First-principles data

hybrid DFT (HSE06) run on CaBe(CO3)2 (space group C2) finished: E_form = -2.13 eV atom⁻¹
DFT (PBE) run on La₂DyCuS₅ (space group Cmc2₁, orthorhombic) finished: E_form = -1.86 eV atom⁻¹
r²SCAN+U run on La₂CrO₂Br₄ (space group P-1, triclinic) finished: E_form = -2.53 eV atom⁻¹
r²SCAN+rVV10 run on TiTcS₂Br₂ (space group P-1, triclinic) finished: E_form = -1.09 eV atom⁻¹
DFT (r2SCAN) run on CaZrCoSi (space group P4/nmm) finished: E_form = -0.50 eV atom⁻¹
DFT (PBE) run on RbPrSe₂ (space group R-3m, rhombohedral) finished: E_form = -1.73 eV atom⁻¹
r²SCAN+rVV10 run on BaBe₃Te₄ (space group Ama2, orthorhombic) finished: E_form = -0.79 eV atom⁻¹
DFT (r2SCAN) run on BaSbS (space group P4/nmm, tetragonal) finished: E_form = -1.30 eV atom⁻¹